DFT results

We ran r2SCAN+rVV10 on monoclinic Hg₃Se₂S (Cc) and found that its shear modulus G is 13 GPa and its E-modulus is 35 GPa.

When MnFe2Co3 (P4/mmm) is calculated with r2SCAN, the mean atomic volume is 11.5 Å³ per atom.